Computed values

Pd₃Au (Fm3̄m) by PBE (remark: doubtful: the cell and its end members may not have kept one structure) → mixing energy relative to Au and Pd in the Im3̄m structure -39.73 meV atom⁻¹
PdAu (Pm-3m) by PET-MAD-S 1.6 (machine-learned potential) → mixing energy relative to Au and Pd in the Im3̄m structure -95.21 meV atom⁻¹